First-principles data

MoZr2S6 (C2/m, no. 12)
functional: rVV10
total magnetic moment per atom: 0.2 μB/atom

Sn2Au2Ba (I4/mmm, no. 139), same cell size and shape as BaAu2Ga2
functional: r2SCAN meta-GGA
lowest optical phonon frequency at Γ (imaginary shown as negative): 47.72 cm^-1

ordered SrScIn0.25Ga0.75 (I4mm, no. 107)
functional: r2SCAN meta-GGA
mean atomic volume: 30 Å³ per atom

V4TiC4 (I4/m)
functional: GGA-PBEsol
lowest optical phonon frequency at Γ (imaginary shown as negative): 208.2 cm^-1

Al3P2As (P3m1, no. 156)
functional: r2SCAN meta-GGA
E_f: -0.7 eV per atom

gamma-TiAl (P4/mmm), +3.6% shear strain between [001] and [110]
functional: GGA-PBEsol
computed energy gap: 0.0 eV
observed: unstrained TiAl (phase not stated): band gap 0 eV (metallic, no gap)

ordered Si0.4Ge0.6 (R3m, no. 160)
functional: r2SCAN meta-GGA
E_f: 0.0 eV per atom

SnInAg (Amm2, no. 38)
functional: r2SCAN meta-GGA
E_f: 0.1 eV per atom

CaNi4S6O2 (R-3m)
functional: HSE06 hybrid DFT
computed energy gap: 0.0 eV

ordered ZnS0.25Se0.5Te0.25 (Cmmm, no. 65)
functional: GGA-PBEsol
Debye temperature from elastic constants: 284.6 K

La2TeSeCl2 (Pmm2, no. 25)
functional: r2SCAN meta-GGA
remark: doubtful: it includes the strain energy of another functional's geometry
enthalpy of mixing ΔH_mix from the Pmmn end members LaSeCl and LaTeCl: 29.36 meV per atom

AlCuRh2 (Fm-3m, no. 225)
functional: WC
average DOS within approximately ±0.2 eV of the Fermi level: 0.998 states/eV per atom
mean magnitude of the group velocity on the Fermi surface: 3.433 10⁵ m/s